First-principles data

Si(100)-(2×1) with the dangling bond of each dimer atom saturated by H, band of the rock of CH3 bonded to Si (mixed with the antisymmetric Si-C stretch of CH3 bonded to Si; the 3rd highest in wavenumber of 3 such; 3 modes per cell) at the reacting site after the step Si-H* + SiMe3Cl → Si-SiMe3* + HCl, 1.2 nm² cell
functional: r²SCAN+rVV10
remark: the product may have lower forms
ω_harm (lowest mode of the band): 671 cm^-1
harmonic vibrational frequency of the band's highest mode: 694 cm^-1